Calculations on Ga on C's site in 3C-SiC in F-43m (charge +1, 2 unpaired electrons, no free-carrier scattering, 1e20 defects/cm³) with r²SCAN + T-matrix and Boltzmann transport (remark: this method missed its lab check on dopants that give free carriers; the defect's scattering is probably a little low; leaves out scattering by the defect's spin or reorientation; may not be converged in the phonon mesh; rough, as its electronic state depends on the k-points) yield a kL (T = 300 K, boundary scattering length 20 nm) of 26.0 W m⁻¹ K⁻¹, a kL (T = 300 K, boundary scattering length 100 nm) of 49.7 W m⁻¹ K⁻¹ and a kL (T = 300 K, boundary scattering length 1000 nm) of 73.9 W m⁻¹ K⁻¹.